hydroxylated α-Al2O3(0001) surface (15.3 bridging OH nm⁻²), reaction O-AlMe(OiPr)* + O3 → O-AlMe(OCMe2-OOOH)* (oxidant's insertion; following O-H* + AlMe2(OiPr) → O-AlMe(OiPr)* + CH4; the grafted Al is bonded to one O and one OH of the surface), 1.37 nm² surface cell / r2SCAN+rVV10 (remark: an electron probably moves on adsorption; its electronic state is in doubt; the surface has already gained unpaired spins) / zero-point correction to the activation barrier (from the adsorbed state) -0.09 eV / zero-point correction to the adsorption energy before reaction 0.03 eV
clean monoclinic HfO2(-111), reaction GaEt3 → GaEt2* + Et* (dissociative adsorption), 1.31 nm² surface cell / r2SCAN+rVV10 / zero-point correction to the activation barrier (from the adsorbed state) -0.02 eV / zero-point correction to the transition-state energy (relative to the separated reactants) -0.03 eV / zero-point correction to the adsorption energy before reaction -0.01 eV / zero-point correction to the reaction energy (from the separated reactants to the product) -0.02 eV